Computed values

According to r²SCAN, MgPd6As4 (P-6m2) has an unscreened Drude plasma energy of 3.39 eV, a smallest principal Drude plasma energy ħω_p of 2.89 eV, a ħω of the lowest plasmon of 16.50 eV, a plasmonic figure of merit −ε′/ε″ at 633 nm of 0.30, a total solar absorptance of an opaque surface of 41 % and a visible light transmission (VLT) through a 10 nm film of 32 %.
At the r²SCAN level, PaP (Fm-3m) shows an unscreened Drude plasma energy of 3.07 eV, a ħω of the lowest plasmon of 13.16 eV, a total solar absorptance of an opaque surface of 51 %, a visible light transmission (VLT) through a 10 nm film of 58 % and an average interband ε₂ between 800 and 2500 nm of 32.
At the r²SCAN level, Y₃Au₂Zn₂Si₄ (Immm) shows an unscreened Drude plasma energy of 3.56 eV, a smallest principal Drude plasma energy ħω_p of 2.50 eV, a ħω of the lowest plasmon of 15.00 eV, a total solar absorptance of an opaque surface of 49 %, a visible light transmission (VLT) through a 10 nm film of 25 % and a spectral extent of optical hyperbolicity of 0.00 eV.
At the r²SCAN level, SrPd3Ga2 (P6/mmm) shows an unscreened Drude plasma energy of 5.01 eV, a smallest principal Drude plasma energy ħω_p of 2.57 eV, a ħω of the lowest plasmon of 12.52 eV, a plasmonic figure of merit −ε′/ε″ at 633 nm of 0.65, a total solar absorptance of an opaque surface of 37 % and a visible light transmission (VLT) through a 10 nm film of 37 %.
According to r²SCAN, ScRh₆Ir (Fm-3m) has an unscreened Drude plasma energy of 7.14 eV, a ħω of the lowest plasmon of 9.69 eV, a plasmonic figure of merit −ε′/ε″ at 633 nm of 1.0, a total solar absorptance of an opaque surface of 21 %, a visible light transmission (VLT) through a 10 nm film of 15 % and an average interband ε₂ between 800 and 2500 nm of 81.
According to r²SCAN, Ra₂LuPoO₆ (Fm-3m) has an unscreened Drude plasma energy of 2.40 eV, a ħω of the lowest plasmon of 1.04 eV, an interband absorption edge of 1.70 eV, an energy width of the transparent range above the plasmon of 0.66 eV, a total solar absorptance of an opaque surface of 79 % and a visible light transmission (VLT) through a 10 nm film of 77 %.
According to r²SCAN, BaMgRhIn₂ (P4/mmm) has an unscreened Drude plasma energy of 2.79 eV, a ħω of the lowest plasmon of 10.98 eV, a total solar absorptance of an opaque surface of 53 %, a visible light transmission (VLT) through a 10 nm film of 24 %, a spectral extent of optical hyperbolicity of 0.00 eV and an average interband ε₂ between 800 and 2500 nm of 13.
At the r²SCAN level, SrPdAgGa2 (P4/nmm) shows an unscreened Drude plasma energy of 5.46 eV, a smallest principal Drude plasma energy ħω_p of 3.96 eV, a ħω of the lowest plasmon of 11.73 eV, a plasmonic figure of merit −ε′/ε″ at 633 nm of 1.4, a total solar absorptance of an opaque surface of 27 % and a visible light transmission (VLT) through a 10 nm film of 39 %.
At the r²SCAN level, Mg₃Au₂Zn₇ (R-3m) shows an unscreened Drude plasma energy of 5.08 eV, a smallest principal Drude plasma energy ħω_p of 4.78 eV, a ħω of the lowest plasmon of 11.02 eV, a plasmonic figure of merit −ε′/ε″ at 633 nm of 0.78, a total solar absorptance of an opaque surface of 23 % and a visible light transmission (VLT) through a 10 nm film of 14 %.
At the r²SCAN+rVV10 level, CsBa2SnS4 (Cmcm) shows an unscreened Drude plasma energy of 2.20 eV, a smallest principal Drude plasma energy ħω_p of 0.03 eV, a ħω of the lowest plasmon of 1.70 eV, an interband absorption edge of 3.52 eV, an energy width of the transparent range above the plasmon of 1.82 eV and a total solar absorptance of an opaque surface of 75 %.
According to r²SCAN, Ni₂RuIr (I-4m2) has an unscreened Drude plasma energy of 5.87 eV, a smallest principal Drude plasma energy ħω_p of 3.45 eV, a plasmonic figure of merit −ε′/ε″ at 633 nm of 0.49, a total solar absorptance of an opaque surface of 25 %, a visible light transmission (VLT) through a 10 nm film of 7 % and a spectral extent of optical hyperbolicity of 0.00 eV.
According to r²SCAN, ZrTi₂Pt₉ (P4/mmm) has an unscreened Drude plasma energy of 2.05 eV, a smallest principal Drude plasma energy ħω_p of 1.80 eV, a total solar absorptance of an opaque surface of 41 %, a visible light transmission (VLT) through a 10 nm film of 9 %, a spectral extent of optical hyperbolicity of 0.00 eV and an average interband ε₂ between 800 and 2500 nm of 27.
According to r²SCAN, HfRhGe2 (Pbam) has an unscreened Drude plasma energy of 2.14 eV, a smallest principal Drude plasma energy ħω_p of 1.84 eV, a ħω of the lowest plasmon of 19.19 eV, a total solar absorptance of an opaque surface of 47 %, a visible light transmission (VLT) through a 10 nm film of 24 % and a spectral extent of optical hyperbolicity of 0.00 eV.
At the r²SCAN level, La2Au4Ga3Al (P-4m2) shows an unscreened Drude plasma energy of 4.94 eV, a smallest principal Drude plasma energy ħω_p of 4.16 eV, a ħω of the lowest plasmon of 11.59 eV, a plasmonic figure of merit −ε′/ε″ at 633 nm of 0.15, a total solar absorptance of an opaque surface of 39 % and a visible light transmission (VLT) through a 10 nm film of 27 %.
At the r²SCAN level, LaMgGe₂ (I4₁/amd) shows an unscreened Drude plasma energy of 3.09 eV, a smallest principal Drude plasma energy ħω_p of 2.08 eV, a ħω of the lowest plasmon of 13.77 eV, a total solar absorptance of an opaque surface of 46 %, a visible light transmission (VLT) through a 10 nm film of 23 % and a spectral extent of optical hyperbolicity of 0.00 eV.
According to r²SCAN, Y₂Sc₂CSb₂ (I4/mmm) has an unscreened Drude plasma energy of 2.83 eV, a smallest principal Drude plasma energy ħω_p of 2.67 eV, a ħω of the lowest plasmon of 15.59 eV, a total solar absorptance of an opaque surface of 58 %, a visible light transmission (VLT) through a 10 nm film of 45 % and a spectral extent of optical hyperbolicity of 0.00 eV.
At the r²SCAN level, Hf₅NiSb₃ (P6₃/mcm) shows an unscreened Drude plasma energy of 3.27 eV, a smallest principal Drude plasma energy ħω_p of 2.33 eV, a ħω of the lowest plasmon of 18.87 eV, a total solar absorptance of an opaque surface of 45 %, a visible light transmission (VLT) through a 10 nm film of 23 % and a spectral extent of optical hyperbolicity of 0.00 eV.
According to r²SCAN, Pd₆InO₈ (Fm-3m) has an unscreened Drude plasma energy of 1.59 eV, a ħω of the lowest plasmon of 8.98 eV, an interband absorption edge of 0.34 eV, a total solar absorptance of an opaque surface of 74 %, a visible light transmission (VLT) through a 10 nm film of 48 % and an average interband ε₂ between 800 and 2500 nm of 1.1.
At the r²SCAN level, Mg₂Ni₂In (Immm) shows an unscreened Drude plasma energy of 5.53 eV, a smallest principal Drude plasma energy ħω_p of 4.26 eV, a ħω of the lowest plasmon of 13.15 eV, a plasmonic figure of merit −ε′/ε″ at 633 nm of 0.19, a total solar absorptance of an opaque surface of 38 % and a visible light transmission (VLT) through a 10 nm film of 30 %.
At the r²SCAN level, Zr2InN (Cmcm) shows an unscreened Drude plasma energy of 3.60 eV, a smallest principal Drude plasma energy ħω_p of 3.02 eV, a ħω of the lowest plasmon of 14.36 eV, a total solar absorptance of an opaque surface of 45 %, a visible light transmission (VLT) through a 10 nm film of 26 % and a spectral extent of optical hyperbolicity of 0.00 eV.
According to r²SCAN, Pd8SbTe2 (C2/m) has an unscreened Drude plasma energy of 4.11 eV, a smallest principal Drude plasma energy ħω_p of 3.08 eV, a ħω of the lowest plasmon of 13.09 eV, a plasmonic figure of merit −ε′/ε″ at 633 nm of 0.25, a total solar absorptance of an opaque surface of 43 % and a visible light transmission (VLT) through a 10 nm film of 31 %.
According to r²SCAN, C14 Laves phase DyMg₂ (P6₃/mmc) has an unscreened Drude plasma energy of 3.28 eV, a smallest principal Drude plasma energy ħω_p of 3.09 eV, a ħω of the lowest plasmon of 11.47 eV, a plasmonic figure of merit −ε′/ε″ at 633 nm of 0.38, a total solar absorptance of an opaque surface of 34 % and a visible light transmission (VLT) through a 10 nm film of 36 %.
According to r²SCAN, SrCu₂GaSe₄ (I-42m) has an unscreened Drude plasma energy of 1.95 eV, a smallest principal Drude plasma energy ħω_p of 1.50 eV, a ħω of the lowest plasmon of 0.99 eV, an energy width of the transparent range above the plasmon of 0.00 eV, a total solar absorptance of an opaque surface of 75 % and a visible light transmission (VLT) through a 10 nm film of 70 %.
At the r²SCAN level, Ca₂BiPdO₆ (P2₁/c) shows an unscreened Drude plasma energy of 2.18 eV, a smallest principal Drude plasma energy ħω_p of 2.01 eV, a ħω of the lowest plasmon of 0.65 eV, an interband absorption edge of 0.80 eV, an energy width of the transparent range above the plasmon of 0.15 eV and a total solar absorptance of an opaque surface of 72 %.
According to r²SCAN, Au₈Zn (I4/mmm) has an unscreened Drude plasma energy of 7.79 eV, a smallest principal Drude plasma energy ħω_p of 7.73 eV, a plasmonic figure of merit −ε′/ε″ at 633 nm of 3.9, a total solar absorptance of an opaque surface of 20 %, a visible light transmission (VLT) through a 10 nm film of 57 % and a spectral extent of optical hyperbolicity of 0.00 eV.
According to r²SCAN, MgNbPtCu (F-43m) has an unscreened Drude plasma energy of 1.53 eV, a ħω of the lowest plasmon of 13.91 eV, a plasmonic figure of merit −ε′/ε″ at 633 nm of 0.25, a total solar absorptance of an opaque surface of 41 %, a visible light transmission (VLT) through a 10 nm film of 26 % and an average interband ε₂ between 800 and 2500 nm of 43.
At the r²SCAN level, YSc₂Ag₆ (C2/m) shows an unscreened Drude plasma energy of 3.09 eV, a ħω of the lowest plasmon of 10.59 eV, a plasmonic figure of merit −ε′/ε″ at 633 nm of 0.05, a total solar absorptance of an opaque surface of 45 %, a visible light transmission (VLT) through a 10 nm film of 29 % and a spectral extent of optical hyperbolicity of 0.00 eV.
According to r²SCAN, YCoIn₅ (P4/mmm) has an unscreened Drude plasma energy of 4.36 eV, a smallest principal Drude plasma energy ħω_p of 3.47 eV, a ħω of the lowest plasmon of 12.54 eV, a total solar absorptance of an opaque surface of 39 %, a visible light transmission (VLT) through a 10 nm film of 12 % and a spectral extent of optical hyperbolicity of 0.00 eV.
According to r²SCAN, LaCoRuSi₂ (I-4m2) has an unscreened Drude plasma energy of 3.88 eV, a smallest principal Drude plasma energy ħω_p of 3.07 eV, a ħω of the lowest plasmon of 15.61 eV, a total solar absorptance of an opaque surface of 49 %, a visible light transmission (VLT) through a 10 nm film of 31 % and a spectral extent of optical hyperbolicity of 0.00 eV.
At the r²SCAN level, ScZrRh6 (P63/mmc) shows an unscreened Drude plasma energy of 4.50 eV, a smallest principal Drude plasma energy ħω_p of 4.42 eV, a ħω of the lowest plasmon of 10.12 eV, a plasmonic figure of merit −ε′/ε″ at 633 nm of 0.42, a total solar absorptance of an opaque surface of 33 % and a visible light transmission (VLT) through a 10 nm film of 22 %.
At the r²SCAN level, Y₂Ir₃PtGe₄ (P-4m2) shows an unscreened Drude plasma energy of 3.93 eV, a smallest principal Drude plasma energy ħω_p of 2.10 eV, a ħω of the lowest plasmon of 18.89 eV, a plasmonic figure of merit −ε′/ε″ at 633 nm of 0.30, a total solar absorptance of an opaque surface of 43 % and a visible light transmission (VLT) through a 10 nm film of 35 %.
At the r²SCAN level, Pt2PdGe (Fmmm) shows an unscreened Drude plasma energy of 2.04 eV, a smallest principal Drude plasma energy ħω_p of 1.99 eV, a ħω of the lowest plasmon of 21.77 eV, a plasmonic figure of merit −ε′/ε″ at 633 nm of 0.02, a total solar absorptance of an opaque surface of 40 % and a visible light transmission (VLT) through a 10 nm film of 16 %.